Calculated properties

Compound, Symmetry, Case, Functional, Result
Sr4Sb2O, I4mm, -, MN12-SX, calculated min. direct gap 1.746 eV
YLi2SbTe4, P2/m, -, PET-OMAD-S (machine-learned potential), volume per atom 27.5 A^3/atom
ordered CdSe0.5S0.5, P3m1, 2:2 superlattice, r2SCAN meta-GGA, volume per atom 27.1 A^3/atom
Cd3Mg3S4Te2, P3m1, -, MACE-MPA-0 (machine-learned potential), formation energy -0.84 eV atom⁻¹